Ca1 Cr1 F6 Li1 in No. 163, under +2.25% shear between [1$\bar{1}$00] and [0001] / GGA-PBEsol (remark: doubtful) / electron effective mass m* 6.73 m₀
MoVTe4, sheet / GGA-PBE (remark: doubtful) / D(E) averaged from about 0.2 eV below to about 0.2 eV above E$_F$ 0.703 states/eV per atom
C3 Nb1 Si2 in No. 156 / GGA-PBEsol / formation enthalpy 0.02 eV/atom
Al2 B1 In1 Sb4 in No. 160 / HSE06 hybrid DFT / calculated bandgap 0.00 eV
In3GaTe4 in P3m1, -3% biaxial strain in the (0001) plane, other dimensions held / PBE+D3(BJ) / electron effective mass m* 0.29 m₀
ordered Li$_2$HfSi$_{0.5}$Ge$_{0.5}$O$_5$ in No. 115 / HSEsol / calculated min. direct gap 6.491 eV
ordered Mg$_{0.5}$Zn$_{0.5}$F$_2$ in No. 65 / PBE+D3(BJ) (remark: doubtful: it includes the strain energy of another functional's geometry) / formation enthalpy -2.92 eV/atom
Mn1 O6 Pb2 Ti1 in No. 123, (001) plane strained biaxially by -2% / GGA-PBE / atomic volume 11.8 Å3/atom